Calculated properties

Calculations on Ba3WO6 (Fm-3m) with DFT (PBEsol) yield an average electron effective mass of 0.65 m0.